Simulation summary

## protolysis transition state (MoF6 + CH3CH(CH3)OH → Mo(CH3CH(CH3)O)F5 + HF, gas phase), singlet pathway
ωB97X-D3(BJ) results
distance between the Mo and F atoms of the bond being broken: 2.24 Å
MBO(Mo–F) for the breaking bond: 0.48
distance between the H and O atoms of the bond being broken: 1.27 Å
MBO(H–O) for the breaking bond: 0.34
incipient Mo–O bond distance: 2.01 Å
Mayer bond order (MBO) of the Mo–O bond being formed: 0.79

## reaction MgBr(OH)(g) + e⁻ → MgBr⁺(g) + OH(g) + 2e⁻
r2SCAN-D4//ωB97X-D3(BJ) results
remark: not checked against measurements
thermochemical threshold at 0 K: 12.12 eV

## *MoO2(NH)Br → *MoO2Br + *NH on β-Mo2N(001) (Mo/N-terminated)
rev-vdW-DF2 results
molybdenum-nitrogen distance in the activated complex (bond being broken): 3.19 Å
rigid-slab imaginary frequency at the first-order saddle point, given as a positive number: 144 1/cm
net Bader charge of the adsorbate at the transition state: -1.78 e
E_ZPE(TS) − E_ZPE(IS): -0.06 eV

## gaseous W(O)Me2, name: dimethyloxotungsten
CCSD(T)//ωB97X-D3(BJ) results
remark: not checked against measurements
vertical detachment energy (VDE) of the anion: 1.22 eV

## zeta-niobium pentoxide, interstitial H atom
HSE06 results
shortest H–O bond length, q = +1: 0.97 Å
shortest H–O bond length, q = 0: 0.97 Å

## Rh(Me-amd)(CO)2 + NH3 → RhH(Me-amd)(NH2)(CO)2 (oxidative addition, gas phase), Me-amd: N,N'-dimethylacetamidinate
ωB97X-D3(BJ) results
remark: a species has a lower, rearranged form
Hirshfeld partial charge on Rh in the reaction product: 0.40 e

## NiSi2P3 in Imm2, relaxed using the r2SCAN functional, a the shortest axis and b the longest
PBEsol results
ballistic-limit conductance per cross-sectional area, current crossing the (111) plane: 0.286 ×10¹⁵ S/m²

## the 180° domain wall on (10-10) in wurtzite Al0.917In0.083N, the zigzag inversion boundary IDB*, one random arrangement of 216 sites
HSE06 on r2SCAN+rVV10 geometries results
remark: not checked against measurements
areal energy density of the domain wall: 236 mJ/m²
average Peierls-type barrier for one-step motion of a flat domain wall: 578 mJ/m²

## hydroxylated m-HfO2(-111) with terminal and bridging OH coverages of 2.3 and 2.3 nm⁻², S atom (in ClOS; bonded to O and Cl, and to O of the surface) of reacted SOCl2 (split into ClOS (on Hf and O) and Cl (on Hf)), at a coverage of 0.76/nm²
r2SCAN ΔSCF on r2SCAN+rVV10 geometries results
remark: not checked against measurements; other products may be lower
initial-state part of the S 2p3/2 shift (relative to S bonded to O and 2 Cl in gaseous SOCl2): -0.07 eV

## AlN(0001), with NH2 on three in four of the top Al atoms and NH3 on the rest, etch step *Al + *NH2 + HF(g) → *Al-F + NH3(g) (HF turning NH2 into NH3), 1.00 nm² cell
r2SCAN+rVV10 results
remark: the polar slab has an unscreened field; the saddle covers only a later part of the step; charges from the smooth valence density
QTAIM charge of the reacting Al atom in the transition state: 2.42 e
QTAIM charge of the reacting N atom in the transition state: -1.59 e
QTAIM charge of the reacting F atom in the transition state: -0.84 e
QTAIM charge of the reacting H atom in the transition state: 0.54 e

## zinc at the coincidence interface joining Ru(0001) to β-Si3N4(0001), areal solute density 1/1.58 nm⁻², commensurate 25:3 surface cells, θ = 30°, ε(Si3N4) = 2.6%, 2.6%
r2SCAN results
remark: this method missed its lab check; an idealized interface, with no sites tried inside the Si3N4
Rice-Wang change in work of separation per solute atom, solute on the Ru fracture surface (negative if embrittling): -0.34 eV
ΔW_sep per unit area, solute staying with the Ru slab on separation: -0.03 J/m2

## gas-phase dissociative ionization e⁻ + InMeCl2 → InCl2⁺ + CH3 + 2 e⁻
ωB97M-V//ωB97X-D3(BJ) results
remark: not checked against measurements
thermochemical threshold at 0 K: 10.80 eV

## aqueous cleavage of the Hf-N bond of Hf(NH2)3-NHHf(NH2)3 (a cluster model of a nitrogen-rich nitride of Hf) by H3PO4, 3 extra explicit H2O, [etchant] = 1 M, incoming ligand coordinates to the metal first
r2SCAN-D4/SMD//B3LYP-D4 results
remark: this method missed its lab check; includes the metal's uptake of water; the metal may hold too few waters; forms with a further bridge, which can be much lower, were left out
Gibbs free energy of the third intermediate (bond intact, new non-water ligand on the metal) relative to the separated reactants at 25 °C: -602.9 kJ/mol
Gibbs free energy of the fourth transition state (H transfer) relative to the separated reactants at 25 °C: -578.3 kJ/mol
Gibbs energy of the fourth intermediate relative to the separated reactants (with the bond whole and a new group other than water on the metal, 25 °C): -580.9 kJ/mol
Gibbs free energy of the fifth transition state (Hf–N bond cleavage) relative to the separated reactants at 25 °C: -528.1 kJ/mol
relative Gibbs energy of the post-reaction complex (25 °C, separated reactants as zero): -562.9 kJ/mol

## Cu2O(100) with a bridging OH density of 5.6 nm⁻², as a model of the native oxide on Cu, reaction C6H6N* + H2 → aniline + H* at a full inhibitor layer of aniline (bound by aniline + OH* → C6H6N* + H2O; 4.2 per nm²), cell footprint 1.43 nm²
HSE06-D3(BJ)//r2SCAN+rVV10 results
remark: r2SCAN+rVV10 missed its lab check on layers' densities and losses
energy of the adsorbed products relative to the separated reactants: 0.40 eV
overall reaction energy, separated reactants to separated products: 0.71 eV
desorption energy E_des of the gas-phase product: 0.31 eV

## brookite TiO2 with 4 In for Ti and 2 O vacancies in 8 formula units, relaxed to zero stress, lowest-energy configuration sampled, SG P1
HSE06 on r2SCAN+rVV10 geometries results
remark: not checked against measurements; the brookite cell is probably only metastable; the brookite cell is partly reconstructed; the brookite cell's phonons weren't tested
calculated electronic band gap: 4.56 eV

## a-In–Ga–Zn–O with cation ratio In:Ga:Zn = 5:1:6, Zn atom (bonded to 5 O; 3.88 Å from the defect) at interstitial H (charge -1; as H on metal; nearest metals Ga at 1.6 Å, Ga at 2.4 Å, Zn at 2.4 Å, Zn at 2.9 Å and In at 3.2 Å)
HSE06 on r2SCAN geometries results
remark: such values missed their lab check; a learned potential made the glass; usually not the lowest form at this charge; the sign means little, as η is near 1
⁶⁷Zn NMR quadrupolar coupling parameter C_Q: -26.9 MHz

## cyclo[CH(O)CH2CH2CHCHCH2CH2CH] adsorbed on Cu(111)
r2SCAN+rVV10//rev-vdW-DF2 results
remark: the same calculation in rev-vdW-DF2 missed its lab check
formation energy E_f with respect to gaseous H2O, CH4 and H2: 8.81 eV

## gaseous TiOBr⁻, triplet, anion of: bromooxotitanium
ωB97M-V//ωB97X-D3(BJ) results
remark: the singlet is spin-contaminated, so the true gap is probably about twice this
singlet–triplet electronic energy gap (ES − ET): 0.13 eV

## bare W(110) substrate, ordered monolayer of the amine C12H27N (R-NH2 → RNH2*, R = dodecyl), grafting density 3.54 molecules/nm², 1 per simulation cell
rev-vdW-DF2 results
remark: this kind of calculation missed its lab check; such tilts were far too large
inclination of the molecular tails to the surface normal: 53 degrees

## a-HfO2-coated a-Al2O3, O atom (bonded to 1 Al at 1.70 Å and 1 Hf at 1.90 Å with an angle of 147°; 1.5 Å from the defect's centre; 0.4 Å into the amorphous Al2O3 from the interface) at an O vacancy (charge +2; 0.5 Å into the amorphous Al2O3 from the interface) in a stack
r2SCAN ΔSCF on HSE06 geometries results
remark: atoms' shifts narrowly missed their lab check; one small model of the interface; includes a wider rearrangement of the stack
defect-induced shift in the O 1s binding energy of the same atom: -0.06 eV

## gas-phase reaction Al(N(CH3)2)Br2 → Al(CH3NCH2)Br2 + H
a collision-limit estimate on PBE0-D3(BJ) with Lindemann falloff results
remark: not checked against measurements
log10 of the upper limit to the rate constant in s⁻¹ at 300 °C in 100 Pa of N2: -15.8

## elementary step cyclo[CH2CH2CHCHCH]* → c-C5H6* + H* on NiAl(110) (Al/Ni termination)
rev-vdW-DF2 results
remark: not checked against measurements
reaction energy with each species adsorbed separately: 0.01 eV

## stack of amorphous Al2O3 on monolayer MoS2, heterointerface 1
HISS results
remark: one small model of the interface; the same calculation in HSE06 missed its lab check
valence band offset (VBM of monolayer MoS2 less that of amorphous Al2O3): 1.06 eV
conduction band offset (CBM of amorphous Al2O3 less that of monolayer MoS2): 3.31 eV

## the gas-phase ion-pair formation e⁻ + SeH(OEt) → Se(OEt)⁺ + H⁻ + e⁻
r2SCAN-D4//ωB97X-D3(BJ) results
remark: not checked against measurements
thermochemical threshold at 0 K: 10.65 eV